Simulation summary

DFT (r2SCAN) predicts that B19 WIr (+1.6% biaxial strain in the (001) plane, other dimensions held) has an electronic density of states near the Fermi level (within about 0.2 eV) of 0.600 states/eV per atom, a mean Fermi velocity ⟨vF⟩ of 5.900 10⁵ m/s, a strain energy per atom of 19.93 meV/atom and a mean in-plane stress (negative in compression) of 13.03 GPa.

DFT (PBEsol) predicts that HgGa4As4S (R3m, rhombohedral) has a G_VRH of 37.13 GPa, a Young's modulus (Voigt–Reuss–Hill average) of 94.07 GPa, an elastic stiffness coefficient c11 of 120.7 GPa, an elastic stiffness coefficient c12 of 39.90 GPa and an elastic stiffness coefficient c13 of 36.28 GPa.

DFT (LDA) gives CoSnO2 (P63/mmc) (on the lattice of CrSnO2) an electronic density of states near the Fermi level (within about 0.2 eV) of 0.275 states/eV per atom.

GAM gives Hg3SSe2 (P3m1, trigonal) (-2.4% uniaxial strain along [11-20]) a lowest zone-center optical phonon frequency (negative if imaginary) of 16.52 cm^-1.

rev-vdW-DF2 predicts that Ti2NiSi (P4/mmm) (on the lattice of V2NiSi) has a magnetic moment per atom of 0.00 μB/atom.

hybrid DFT (HSE06) gives B4AsSb3 (R3m, rhombohedral) an enthalpy of formation of 0.25 eV/atom.

DFT (PBEsol) predicts that LiNbPtZn (F-43m, cubic) has a CBM effective mass of 0.21 m₀.

DFT (PBEsol) gives Ba2CaRuSe6 (I4/m, tetragonal) a cell volume per atom of 26.6 Å³/atom.

DFT (PBEsol) predicts that RbNaZn2P2 (P4mm, tetragonal) has a B0 of 29 GPa.

r²SCAN+rVV10 gives Na2LaO6I (R-3, rhombohedral) a cell volume per atom of 13.7 Å³/atom.

GAM predicts that γ-Mg2SiO4 (-3% uniaxial strain along [111]) has a strain energy per atom of 9.162 meV/atom and a uniaxial tensile stress (negative in compression) of -9.626 GPa.

DFT (r2SCAN) gives Ca3SbBr2Cl (P4/mmm) a cell volume per atom of 31.7 Å³/atom.